DFT results

LiTaO2 (P63/mmc), start: r²SCAN | G0W0@r2SCAN | energy of the minimum direct gap above Eg in r²SCAN-based G₀W₀ 0.00 eV